r²SCAN+rVV10 predicts that LuCdAsSe in P3m1 has a bulk modulus of 68 GPa.

Experiment gives ZnCl2 (distorted CdI2 type) a bulk modulus of 45 GPa (high-pressure form). r²SCAN+rVV10 predicts that trigonal zinc dichloride in #164 has a bulk modulus of 28 GPa.

DFT (r2SCAN) gives orthorhombic ZnGaPS in #31 a bulk modulus of 81 GPa.

r²SCAN+rVV10 predicts that cubic Cd6SnSe8 (cadmium tin selenide) in #216 has a bulk modulus of 37 GPa.

DFT (r2SCAN) gives hexagonal intermetallic CrOs2Ir4 in #194 a bulk modulus of 331 GPa.

r²SCAN+rVV10 predicts that tetragonal HgMnTe2 (mercury manganese telluride) in #115 has a bulk modulus of 43 GPa.

DFT (r2SCAN) gives Ta5Nb3C4 in P3m1 a bulk modulus of 259 GPa.

DFT (r2SCAN) predicts that cubic NaCu3Ru4O12 (sodium copper ruthenium oxide) in #204 has a bulk modulus of 237 GPa.